DFT results

With r²SCAN, we obtain for monoclinic CoHf₄Ni₃Si₄ (space group Pm) an atomic volume of 14.3 A^3/atom.